When Zn3Sn (P-1) is calculated with r²SCAN, the spectral reflectance R(λ) at 450 nm is 81 %, the spectral reflectance R(λ) at 550 nm is 79 %, the spectral reflectance R(λ) at 633 nm is 78 % and the spectral reflectance R(λ) at 650 nm is 78 %. We ran r2SCAN+rVV10 on Pb3GeBr6Cl2 (C2/m) and found that its electron DOS effective mass is 0.44 m_0, its effective DOS Nc (T = 300 K) is 7.4e+18 per cm³, its energy difference between the first and second conduction bands is 0.35 eV, its hole eff. mass is 1.1 m_0, its hole DOS effective mass is 1.4 m_0 and its effective valence band density of states (300 K) is 4.3e+19 per cm³. We ran r²SCAN on RhAuSb4 (rhodium gold antimonide) (P21/c) and found that its unscreened Drude plasma energy is 2.28 eV, its lowest unscreened intraband plasma energy over electric-field directions is 2.10 eV, its first (lowest) plasmon energy is 16.42 eV, its solar absorptance of an opaque sample is 41 %, its visible transmittance T_vis at a film thickness of 10 nm is 13 % and its width of the photon-energy range with hyperbolic dispersion is 0.00 eV. When intermetallic La2RhPd3Sn4 (P-4m2) is calculated with r²SCAN, the spectral reflectance R(λ) at 450 nm is 35 %, the spectral reflectance R(λ) at 550 nm is 52 %, the spectral reflectance R(λ) at 633 nm is 54 % and the spectral reflectance R(λ) at 650 nm is 55 %. When intermetallic Y2PdAg3 (Pmm2) is calculated with r²SCAN, the density of states at the Fermi energy is 0.66 per eV per atom. We ran r²SCAN on La1 N2 O1 Ta1 (P21/c) and found that its electron DOS effective mass is 0.79 m_0, its effective DOS Nc (T = 300 K) is 1.8e+19 per cm³, its energy difference between the first and second conduction bands is 0.12 eV, its hole eff. mass is 2.2 m_0, its hole DOS effective mass is 3.9 m_0 and its effective valence band density of states (300 K) is 1.9e+20 per cm³. We ran r²SCAN on YbPd2Si (ytterbium palladium silicide) (Pnma) and found that its ΔEf is -0.93 eV atom⁻¹. We ran r²SCAN on Np2Mo3Si4 (neptunium molybdenum silicide) (P21/c) and found that its mean atomic volume is 17.0 Å³ per atom. We ran r²SCAN on ordered Hf0.5Ti0.5As (R3m) and found that its density of states at the Fermi energy is 0.21 per eV per atom. When Al2CrS4 (aluminum chromium sulfide) (P-1) is calculated with HSE06, the calculated minimum direct energy gap is 2.46 eV. We ran r²SCAN on Ba2PdNbO6 (Fm-3m) and found that its bulk modulus B0 is 156 GPa. When NiIrB (F-43m) is calculated with r²SCAN, the ΔEf is -0.24 eV atom⁻¹.